DFT results

With r2SCAN+U, we obtain for Ba7CuRu16O48 (space group Cm) an E_form of -1.45 eV atom⁻¹. Calculations on a (103)-oriented surface of Y4As2O (space group I4/mmm) with r2SCAN+rVV10 yield a surface formation energy of 0.98 J/m^2. Calculations on SmUN2 (space group P4/mmm) with r2SCAN yield a volume per atom of 15.4 Å³ per atom. With RPBE, we obtain for Pb3As2 (space group R-3m) (compare: elements) a RPBE equilibrium volume of 32.11 Å³ per atom and an energy of formation E_f at the RPBE level of -0.030 eV atom⁻¹. Calculations on Na2Rh12Sb7 (space group P-6) with r2SCAN yield a computed band-gap energy of 0.00 eV. Calculations on CsGaS2-mC16 (space group C2/c) with HSE06+D3 yield an E_form of -1.24 eV atom⁻¹. With PET-OMat corrected by r2SCAN, we obtain for Fe3Ir5 (space group Cmmm) (temperature: 1600) a max(αa, αb, αc) − min(αa, αb, αc) for 300–1600 K (MD, DFT-corrected potential) of 2.4 10⁻⁶/K. Calculations on Ga16PN15 (space group Im-3m) with r2SCANh yield a net spin moment of 0.00 Bohr magnetons per atom. Calculations on the (110) surface of Ag2HgSiTeSe3 (space group Cm) with r2SCAN+rVV10 yield a surface formation energy of 0.37 J/m^2. Calculations on a (001)-oriented surface of KCd2Sb2 (space group I4/mmm) with r2SCAN+rVV10 yield a surface formation energy of 0.27 J/m^2. Calculations on Y3Sn4 (space group Cmcm) with r2SCAN yield a volume per atom of 27.4 Å³ per atom. Calculations on a (30-1)-oriented surface of ordered CuBSe0.5S1.5 (space group C2) with r2SCAN yield a surface formation energy of 0.41 J/m^2. With r2SCAN, we obtain for Sc7W12TcO48 (space group P1) a mass density of 4.53 g/cm^3, a decomposition energy (negative if stable) of 15 meV per atom and a cohesive energy of the solid of 6.61 eV atom⁻¹. With r2SCAN, we obtain for Y2Hf2N3 (space group C2/m) an equilibrium crystal shape (ECS) elongation of 1.21, a flatness of the equilibrium crystal shape of 1.01, a surface area fraction of the dominant form on the equilibrium crystal shape of 68 %, a weighted surface energy of the Wulff shape of 1.447 J/m^2, a formation energy of a 5 nm nanoparticle of -1.472 eV atom⁻¹ and an equilibrium crystal shape (ECS) sphericity Ψ of 0.83. With r2SCAN, we obtain for Cr2SiB2 (space group Cmmm) a shear elastic modulus of 169 GPa and a Young modulus of 424 GPa. Calculations on Mg31Ru32PbP32 (space group Cm) with r2SCAN yield a mass density of 6.12 g/cm^3, a decomposition energy (negative if stable) of 21 meV per atom, a cohesive energy of the solid of 4.48 eV atom⁻¹ and a density of states at the Fermi level of 0.40 per eV per atom. Calculations on the (02-21) surface of CoAuSn2 (space group P-3m1) (no spin) with RPBE yield a work function φ of 4.25 eV. With HSE06, we obtain for ZnXe7I8F56 (space group C2/m) a computed band-gap energy of 4.85 eV. With r2SCAN, we obtain for MoMnB2 (space group Pmmn) a net spin moment of 0.57 Bohr magnetons per atom. Calculations on K2NiF4-type Sr2HfO4 with r2SCAN yield a net spin moment of 0.00 Bohr magnetons per atom. Calculations on SrLaInO4 (space group Pmc2_1) with HSE06 yield a computed band-gap energy of 3.98 eV. With r2SCAN, we obtain for a (11-21)-oriented surface of aurihydrargyrumite (Au6Hg5) a work function φ of 4.48 eV. With r2SCAN, we obtain for LiBa16Ag7Sc8O32 (space group I4/mmm) a mass density of 5.59 g/cm^3, a decomposition energy (negative if stable) of 11 meV per atom and a cohesive energy of the solid of 5.50 eV atom⁻¹. Calculations on a (010)-oriented surface of Ga5As3Te3 (space group Pmm2) with r2SCAN yield a molecular CH4 adsorption energy (DFT, r2SCAN) of -0.11 eV. Calculations on HfFe4P2 (space group P4_2/mnm) with r2SCAN yield a volume per atom of 12.7 Å³ per atom. Calculations on La2ScGaO6 (space group P2_1/c) with r2SCAN yield an ε∞ (r2SCAN) of 4.63. With r2SCAN, we obtain for ScZrP2 (space group R-3m) a net spin moment of 0.00 Bohr magnetons per atom. With r2SCAN+rVV10, we obtain for NbIr (space group P4/mmm) a net spin moment of 0.00 Bohr magnetons per atom. Calculations on a neutral La vacancy in LaO(O2) (space group Cmcm) with r2SCAN yield a net magnetic moment of the vacancy supercell relative to the pristine supercell of 1.38 Bohr magnetons. Calculations on Zr4Pt2N (space group Fd-3m) with r2SCAN yield a surface energy of the most stable facet and termination in the N-rich limit of 1.89 J/m^2 and a work function Φ for the most stable facet and termination at the N-rich limit of 2.97 eV. With HSE06, we obtain for zircon-type yttrium chromate(V) a computed direct gap Eg^dir of 2.31 eV and a mass density of 4.33 g/cm^3. With the study of a defect (r2SCAN, against HSE06's band edges), we obtain for the Ca_i defect in silicon dicarbodiimide (space group Pn-3m) an energy of formation of the defect with the Fermi energy at the gap centre, in the growth limit that favours it of 3.94 eV and a midgap interstitial formation energy E_form relative to the elemental phase of -0.16 eV.